First-principles data

1. tetragonal Ta3Si2 in P4/mbm: DFT (PBEsol) DOS near EF (about ±0.4 eV) 0.530 states/eV per atom, isotropic shear modulus μ (Hill approximation) 121.3 GPa, Young's modulus (Voigt–Reuss–Hill average) 308.3 GPa, stiffness matrix element C11 375.1 GPa, stiffness matrix element C12 157.2 GPa, stiffness matrix element C13 160.7 GPa
2. monoclinic Cu2CdSiSSe3 in Cm, (010) surface plane, slab thickness = 11.9 Å: N12-SX E_vac − E_VBM 5.94 eV
3. tetragonal CaRhBi2 in P4/nmm, (101) surface plane, slab thickness = 8.2 Å: DFT (LDA) E_vac − EF 4.24 eV
4. hexagonal Y6Ga2Al in P-62m: hybrid DFT (HSE06) DOS near EF (about ±0.4 eV) 0.942 states/eV per atom